{"formula": "ZrAgSb₂", "sg": "Pmmn", "xc": "r²SCAN", "ρ_calc [g/cm3]": 7.88, "cohesive energy Ec [eV/atom]": 3.78, "DOS at the Fermi level [per eV per atom]": 0.494}
{"formula": "LiBaSrMg2AlN4", "sg": "P21/m", "xc": "r²SCAN", "ρ_calc [g/cm3]": 4.23, "energy above the convex hull of competing phases [meV/atom]": 72, "cohesive energy Ec [eV/atom]": 4.06}
{"formula": "CaBe2As2", "sg": "P-3m1", "xc": "r2SCAN+rVV10", "ρ_calc [g/cm3]": 3.95, "energy above the convex hull of competing phases [meV/atom]": -107, "cohesive energy Ec [eV/atom]": 3.99}
{"formula": "In₄SeS₄", "sg": "Cm", "xc": "r2SCAN+rVV10", "ρ_calc [g/cm3]": 4.95, "energy above the convex hull of competing phases [meV/atom]": 29, "cohesive energy Ec [eV/atom]": 3.55}
{"formula": "IrPd2Al2Pb", "sg": "P4/nmm", "xc": "r²SCAN", "ρ_calc [g/cm3]": 10.53, "energy above the convex hull of competing phases [meV/atom]": 41, "cohesive energy Ec [eV/atom]": 4.95, "DOS at the Fermi level [per eV per atom]": 0.26}
{"formula": "Ca₂Zr₃Ta₄C₈", "sg": "P3̄m1", "xc": "r²SCAN", "ρ_calc [g/cm3]": 8.51, "energy above the convex hull of competing phases [meV/atom]": 49, "cohesive energy Ec [eV/atom]": 7.38, "DOS at the Fermi level [per eV per atom]": 0.25}
{"formula": "CsRb₄Tl₃Sn₈O₁₂", "sg": "R3", "xc": "r²SCAN", "ρ_calc [g/cm3]": 5.41, "cohesive energy Ec [eV/atom]": 3.86}
{"formula": "BaGeC", "sg": "Immm", "xc": "r²SCAN", "ρ_calc [g/cm3]": 4.96, "energy above the convex hull of competing phases [meV/atom]": -15, "cohesive energy Ec [eV/atom]": 5.01, "DOS at the Fermi level [per eV per atom]": 0.24}
{"formula": "Dy₅Zr₃Ir₂Al₂", "sg": "F4̄3m", "xc": "r²SCAN", "ρ_calc [g/cm3]": 8.93, "DOS at the Fermi level [per eV per atom]": 0.52}
{"formula": "TlGeAsO₆", "sg": "P321", "xc": "r2SCAN+rVV10", "ρ_calc [g/cm3]": 7.71, "energy above the convex hull of competing phases [meV/atom]": 57, "cohesive energy Ec [eV/atom]": 4.31}
{"formula": "BaAu2GeSe4", "sg": "I222", "xc": "r2SCAN+rVV10", "ρ_calc [g/cm3]": 6.94, "energy above the convex hull of competing phases [meV/atom]": 12, "cohesive energy Ec [eV/atom]": 3.86}
{"formula": "Cu2W4O11Te2", "sg": "Cmcm", "xc": "r²SCAN", "ρ_calc [g/cm3]": 7.12, "energy above the convex hull of competing phases [meV/atom]": 31, "cohesive energy Ec [eV/atom]": 5.78, "DOS at the Fermi level [per eV per atom]": 0.20}